Calculated properties

Calculations on YSc3Ni4 (space group P2_1/m) with r2SCAN yield a ΔEf of -0.41 eV/atom.

With r2SCAN, we obtain for ScRuSn (space group I4/mmm) a ΔEf of -0.65 eV/atom.

With rev-vdW-DF2, we obtain for N2O (space group Pnma) a ΔEf of 0.02 eV/atom.

With r2SCAN, we obtain for La17Sc6RuO36 (space group P1) a ΔEf of -3.56 eV/atom.